DFT results

According to r2SCAN, Se on Si's site next to interstitial F in diamond cubic Si (space group Fd-3m) (charge +1, C1 symmetry) has a d(F–Si) at the defect (64-atom host supercell, 1 k-point) of 1.619 Å and a total magnetic moment (spin contribution) of 0 Bohr magnetons.

At the RPBE at r2SCAN's lattice level, F on O's site next to Mg on Si's site in α-quartz SiO2 (space group P3221) (charge -1, C1 symmetry) shows a length of the defect's F-Si bond of 1.627 Å.